| formula | space group | system | functional | remark | result |
|---|---|---|---|---|---|
| Ba$_3$SiO | Imma | - | PBEsol | - | E$_{form}$ -1.3 eV per atom |
| InGa$_7$Se$_6$S$_2$ | P3m1 | - | r²SCAN+D3(BJ) | - | calculated minimum direct energy gap 1.384 eV |
| scandium gallium aluminum nitride (Sc$_2$GaAl$_2$N$_5$) | R$\bar{3}$m | - | PBEsol | - | cell volume per atom 10 Å^3/atom |
| Zr-Rh-Ni compound Zr$_6$RhNi | Pm$\bar{3}$ | - | r²SCAN+rVV10 | - | E$_{form}$ -0.2 eV per atom |
| MgBeGe$_2$P$_4$ | I$\bar{4}$ | - | HSEsol | - | calculated minimum direct energy gap 1.920 eV |
| L12 Ni$_3$Si | - | +6.75% shear strain between [110] and [001] | WC | - | density of states within about 0.2 eV of the Fermi energy 0.546 states/eV per atom; average v$_F$ 1.549 10⁵ m/s; total energy per atom referenced to zero strain 23.18 meV per atom; τ$_{shear}$ 10.99 GPa |
| gallium aluminum bismuth antimonide (GaAlBiSb) | Cc | - | PET-OMat-S (machine-learned potential) | without LO-TO splitting | highest optical phonon frequency at Γ 295 1/cm |
| CsYSeTe | R3m | - | r2SCAN | - | D$_{calc}$ 4.936 g/cm^3; mean nearest-neighbor separation 3.147 angstrom; unit-cell parameter a 4.385 angstrom; cell length c 25.97 angstrom; average nearest-neighbor distance at the 6-coordinate Y site 3.011 angstrom |
| Zr2CuPdAl2 | C2/m | - | SevenNet-0 (machine-learned potential) | - | compression modulus 125 GPa |
| Mg$_2$Ge$_2$As$_3$P | C2 | - | r2SCAN | - | m$_h$* (harmonic average over directions) 0.228 m₀; polycrystalline shear modulus in the Voigt-Reuss-Hill approximation 31.13 GPa; VRH Young's modulus 80.22 GPa; highest Γ-point phonon frequency of the simulation cell 363.3 1/cm; alloy formation enthalpy from the I$\bar{4}$2d parent compounds MgGeP$_2$ and MgGeAs$_2$ 2.161 meV per atom; isotropic Poisson ratio (VRH) 0.288 |
| In$_2$GaAlAs$_3$P | Cm | - | HSE06 | - | lowest Γ-point phonon frequency excluding acoustic modes (imaginary reported as negative) 55.03 1/cm |
| aluminum gallium selenide (AlGaSe$_5$) | I$\bar{4}$ | - | PBEsol | - | lowest Γ-point phonon frequency excluding acoustic modes (imaginary reported as negative) 83.98 1/cm; mean clamped-ion dielectric constant 10.81; directionally averaged long-wavelength refractive index 3.287; birefringence (n$_e$ − n$_o$) -0.712 |
| calcium magnesium selenide (CaMgSe$_2$) | C2/m | - | MACE-MPA-0 (machine-learned potential) | doubtful: the cell and its end members may not have kept one structure | alloy formation enthalpy from the P63mc parent compounds MgSe and CaSe 46.31 meV per atom |
| TlAlPAs | P3m1 | on the lattice of InAlPAs | LDA | doubtful: the gap is so narrow that the bands may be crossed or inverted | calculated minimum direct energy gap 0.023 eV |
| Sn4SiGe5 | Imm2 | - | SevenNet-l3i5 (machine-learned potential) | - | polycrystalline shear modulus in the Voigt-Reuss-Hill approximation 17.48 GPa; VRH Young's modulus 47.67 GPa; highest Γ-point phonon frequency of the simulation cell 321.8 1/cm; alloy formation enthalpy from the Imm2 parent compounds Sn$_2$Si$_3$ and Sn$_2$Ge$_3$ -12.90 meV per atom; isotropic Poisson ratio (VRH) 0.363; H$_V$ (empirical estimate) 2.640 GPa |
| MnNi3S4 | P-43m | -0.75% biaxial strain in the (110) plane | PBEsol+DMFT | - | calculated band gap E$_g$ 0.0 eV |